First-principles data

Calculations on the gas-phase dissociative ionization e⁻ + nPrNH2 → CH3CH2CHNH2⁺ + H + 2 e⁻ (parent molecule: propylamine) with CCSD(T)//ωB97X-D3(BJ) yield a thermochemical reaction threshold ΔE(0 K) of 9.45 eV.